First-principles data

dihafnium selenide, (0001) slab, about 12 Å thick, with Ti for the outermost Hf / DFT-HSE06 (remark: doubtful) / electron work function 3.48 eV
Nb₄GeSe₈ (C2/m), freestanding sheet, 1 layer / DFT-HSE06 / electron work function 5.72 eV
Mg₅Rh₄In (P4/mmm), (110) surface plane, 8.8 Å film / DFT-HSE06 / electron work function 4.19 eV
Ta3Mo3C4 (P4mm), (110) surface, 6.6 Å film / DFT-HSE06 / electron work function 3.97 eV
TiW₂AgAl₅ (Fmm2), (010) surface plane, 6.7 Å film / WC / electron work function 4.26 eV
La₃Pt₂NiSn₃ (P-62m), (10-10) surface plane, 19.7 Å film / BEEF-vdW / electron work function 3.10 eV
LaGeI (P-3m1), freestanding sheet, 2 layers / DFT (LDA) (remark: doubtful) / electron work function 4.42 eV
CaPd₄Sn₂ (I4/mcm), (101) surface plane, 11.6 Å film / DFT-PBEsol / electron work function 4.18 eV
AgBrCl, neutral bromine on the chlorine site (Br_Cl) in a sheet, 36-atom cell / DFT-r2SCAN (remark: doubtful) / electron work function 6.50 eV
UOSe (P4/nmm), (100) surface, 7.6 Å film / PBEsol+SOC (remark: doubtful) / electron work function 4.09 eV
HfAg (P4/nmm), (001) surface plane, 6.5 Å film / DFT-PBEsol / electron work function 4.19 eV
NbMo4SSe9, neutral Se vacancy (site 2 of 5) in a sheet, 30-atom cell / DFT-PBEsol (remark: doubtful) / electron work function 5.39 eV